## CdZn2S2Se [Imm2], on the lattice of MgZn2S2Se
GLLB-SC results
CBM effective mass: 0.16 mₑ